Calculated properties

reaction Ti(cyclo[CCHCHCHCH])* → Ti* + cyclo[CCHCHCHCH]* on Al-terminated γ-TiAl(110) by harmonic transition-state theory on optB88-vdW//rev-vdW-DF2 (remark: the same calculation in rev-vdW-DF2 missed its lab check on barriers) => lg(k_fwd/s⁻¹) at 200 °C -9.1, lg(k_fwd/s⁻¹) at 300 °C -5.2, lg(k_fwd/s⁻¹) at 400 °C -2.5, log10(k_rev/s⁻¹) at 300 °C, per site at unit coverages 9.8
NH3(ads) → NH2(ads) + H(ads) on Rh(111) at a Cl precoverage of 7.0 nm⁻², in-plane cell area 1.01 nm² by harmonic transition-state theory on rev-vdW-DF2 (remark: this method missed its lab check on clean surfaces' barriers) => lg(k_fwd/s⁻¹) at 200 °C -5.5, lg(k_fwd/s⁻¹) at 300 °C -2.2, lg(k_fwd/s⁻¹) at 400 °C 0.1, log10(k_rev/s⁻¹) at 300 °C, per site at unit coverages 5.8, log10 of the reactive sticking probability at 300 °C, assuming no blocking by the layer -9.6